clean W(110) vs. a-Si3N4 bearing 4.3 NH2/nm² and 4.3 NH/nm², initial uptake of HfCl4 after the inhibitor acetic acid (100 Pa; a full layer wherever it stays), precursor partial pressure 10 Pa | transition-state theory on rev-vdW-DF2//r²SCAN+rVV10 (no better than guessing on published processes) (remark: this method missed its lab check on sticking probabilities; first steps on ideal surfaces, not a film's selectivity; one patch of a glass that a learned potential made; the limits are for a further step that takes 1 s or no time; the slab has a lower form; this approach missed its lab check on selectivity; uptake on Si3N4 may be too high; uptake on W(110) is rough) | lower bound on log10 of the ratio of uptake rates, W(110) to Si3N4, at 150 °C: -25.5 | lower bound on log10 of the ratio of uptake rates, W(110) to Si3N4, at 250 °C: -24.0 | lower bound on log10 of the ratio of uptake rates, W(110) to Si3N4, at 350 °C: -13.7 | upper limit of the log10 uptake-rate ratio W(110)/Si3N4 at 150 °C: -18.1 | upper limit of the log10 uptake-rate ratio W(110)/Si3N4 at 250 °C: -5.4 | upper limit of the log10 uptake-rate ratio W(110)/Si3N4 at 350 °C: -4.6